{"formula": "hexagonal IrZrP", "sg": "P-62m", "xc": "DFT-HSE06", "average DOS within approximately ±0.2 eV of the Fermi level [states/eV per atom]": 0.475}
{"formula": "hexagonal Cu3Rh", "sg": "P-6m2", "xc": "DFT-r2SCAN", "average DOS within approximately ±0.2 eV of the Fermi level [states/eV per atom]": 0.675, "average electron speed at the Fermi level [10⁵ m/s]": 4.652, "Drude plasma energy ħω_p averaged over directions [eV]": 7.194, "intraband plasma frequency ωp (E ∥ ab) [eV]": 7.700, "Drude plasma frequency for light polarized along c [eV]": 6.056, "mean ρ0 × λ over crystal directions [10⁻¹⁶ Ω m²]": 7.008}